a MnAlSi(001) slab in P4/nmm, tetragonal (5.7 Å thick film) was studied in DFT-PBEsol, where its mean distance to the nearest neighbour equals 2.495 Å, its distance between the film's outermost nuclei equals 3.507 Å and its shortest distance between two atoms equals 2.452 Å.
Br<sub>S</sub> (site 1 of 2) in ordered Hf<sub>0.75</sub>Zr<sub>0.25</sub>S<sub>0.5</sub>Se<sub>1.5</sub> in P3m1, trigonal (sublattice concentration 1/8) was studied in Hartree-Fock (remark: doubtful: the run may have ended in a false, metastable or unconverged electronic or spin state), where its net spin moment of the cell equals 0.500 μB and its largest spin moment on one atom equals 0.096 μB.
Within DFT-r2SCAN, Sr<sub>3</sub>Mg<sub>2</sub>As<sub>4</sub> in C2/m, monoclinic is found to have a formation energy of -1.18 eV per atom.
Within DFT-PBEsol, a MnNi<sub>2</sub>Al<sub>3</sub>(110) slab in P4/mmm, tetragonal (5.9 Å thick film) is found to have a magnetic moment of 0.44 μB per atom.
Within PBEsol+DMFT, a CrTiHfN<sub>3</sub>(11-20) slab in P3m1, trigonal (9.2 Å thick film) (remark: not the ground state) is found to have a largest lasting moment of a d shell in the paramagnet of 3.083 μB and a largest instantaneous moment of a d shell of 3.408 μB.
Within DFT-HSE06, a Ni<sub>7</sub>In<sub>3</sub>(100) slab in C2/m, monoclinic (13.0 Å thick film) is found to have a theoretical band gap of 0.00 eV.
Within DFT-PBEsol, In<sub>Al</sub> in Ga<sub>3</sub>AlNP<sub>3</sub> in Pmm2, orthorhombic (sublattice concentration 1/4) is found to have a substitution energy of 1.06 eV.
InGa<sub>4</sub>PN<sub>3</sub>Sb in Cm, monoclinic was studied in DFT-r2SCAN, where its density of states within about 0.4 eV of the Fermi level equals 0.139 states/eV per atom.
Mg<sub>4</sub>ZnCdO<sub>6</sub> in C2, monoclinic was studied in DFT-HSE06, where its theoretical band gap equals 3.53 eV.
Zn<sub>3</sub>Sb<sub>2</sub> in P-1, triclinic was studied in DFT-PBEsol, where its volume equals 24.3 Å³ per atom.
S<sub>P</sub> in BaPt<sub>2</sub>P in I4<sub>1</sub>/amd, tetragonal (sublattice concentration 1/8) was studied in DFT-r2SCAN, where its density of states within about 0.4 eV of the Fermi level equals 0.279 states/eV per atom.
Within r²SCAN+D3(BJ)-ATM, a sheet of GeAs2 is found to have an electron affinity of 3.88 eV.
Within DFT-PBEsol, a Cs<sub>2</sub>TiClBr<sub>5</sub>(100) slab in I4mm, tetragonal (14.9 Å thick film) is found to have an ionization energy of 6.34 eV.
a Sc<sub>4</sub>AuGa<sub>3</sub>(110) slab in P4/mmm, tetragonal (7.1 Å thick film) was studied in DFT-PBEsol (remark: doubtful), where its density of states within about 0.2 eV of the Fermi level equals 0.991 states/eV per atom.
Within DFT-PBEsol, Sb<sub>Ge</sub> in K<sub>3</sub>H<sub>2</sub>GeNO<sub>3</sub> in P-1, triclinic (sublattice concentration 1/4) is found to have a net spin moment of the cell of 1 μB and a largest spin moment on one atom of 0.201 μB.
Within DFT-PBEsol, the (100) surface of BaPb2F5I in P4/nmm (9.0 Å film) is found to have a mean distance to the nearest neighbour of 2.430 Å, a distance between the film's outermost nuclei of 8.683 Å and a shortest distance between two atoms of 2.167 Å.
InAl<sub>5</sub>P<sub>2</sub>BiAs<sub>3</sub> in P1, triclinic was studied in M06-2X, where its theoretical band gap equals 3.49 eV.
Within vdW-DF-cx, a PdSe<sub>2</sub>(010) slab in Pa-3, cubic (12.0 Å thick film) (remark: doubtful: it includes the strain energy of another functional's geometry) is found to have a surface energy of 0.51 J/m².
Within MACE-MPA-0 (machine-learned potential), a V<sub>2</sub>Ni<sub>3</sub>(100) slab in Cmcm, orthorhombic (6.3 Å thick film) is found to have a surface energy of 2.34 J/m².
Within PET-OMat-S (machine-learned potential), a W<sub>5</sub>Mo<sub>4</sub>(100) slab in I4/mmm, tetragonal (14.1 Å thick film) is found to have a surface energy of 3.66 J/m².
Within DFT-r2SCAN, a Sr<sub>2</sub>Pt<sub>2</sub>InSn<sub>3</sub>(010) slab in Cm, monoclinic (8.9 Å thick film) is found to have a work function of 3.81 eV.
Within DFT-PBEsol, the (100) surface of Co2Pd2Ni3 in Imm2 (6.4 Å film) is found to have a magnetic moment of 0.96 μB per atom.
Mn substituting for Pt in B20 PtAl in P213 (1 in 16) was studied in DFT-r2SCAN, where its density of states within about 0.4 eV of the Fermi level equals 0.172 states/eV per atom, its spin polarisation near the Fermi level equals -36.10 %, its net spin moment of the cell equals 4.05 μB and its largest spin moment on one atom equals 3.702 μB.
Within PET-OMat-S (machine-learned potential), Va<sub>Cr</sub><sup>0</sup> in Ta<sub>4</sub>WCr in P4/mmm, tetragonal (24-site supercell, all Δμ = 0 relative to the elemental phases) is found to have a formation energy of 2.19 eV.
a CaGe<sub>3</sub>(100) slab in I4/mmm, tetragonal (7.6 Å thick film) was studied in vdW-DF3-opt1 (remark: doubtful: it includes the strain energy of another functional's geometry), where its surface energy equals 0.63 J/m².
Bi<sub>Sn</sub> (next to 6 Se) in ordered Sn<sub>0.5</sub>Ge<sub>0.5</sub>S<sub>0.75</sub>Se<sub>1.25</sub> in P3m1, trigonal (sublattice concentration 1/6) was studied in rMS-RPBEl, where its theoretical gap between filled and empty levels equals 0.000 eV.
Within DFT-HSE06, the (100) face of tetragonal NiMnCaP2 in I-4m2 (5.7 Å slab) is found to have a magnetic moment of 0.65 μB per atom.
Au<sub>Rh</sub> (next to 8 Mg and 4 Rh) in Mg<sub>2</sub>WRh<sub>3</sub> in P4/mmm, tetragonal (sublattice concentration 1/12) was studied in DFT-PBEsol, where its density of states within about 0.4 eV of the Fermi level equals 0.591 states/eV per atom.
Within PET-OMat-S (machine-learned potential), RuRhNi<sub>2</sub> in I-4m2, tetragonal is found to have a formation energy of 0.04 eV per atom.
Within DFT-r2SCAN, Va<sub>Co</sub><sup>0</sup> in VMnFeCo in F-43m, cubic (supercell size: 32 atoms) (remark: doubtful) is found to have a mean outward shift of the defect site's first shell of neighbours of -0.055 Å and a largest shift of a host atom of 0.091 Å.
IrPTe in Pca21 was studied in PET-OMAD-S (machine-learned potential) (remark: without LO-TO splitting), where its highest zone-center phonon equals 389 cm⁻¹.
Al<sub>Mg</sub> (next to 4 Ag and 2 Mg) in Sr<sub>2</sub>Mg<sub>3</sub>Ag<sub>2</sub> in C2/m, monoclinic (sublattice concentration 1/12) was studied in DFT-PBEsol, where its substitution energy equals -0.08 eV.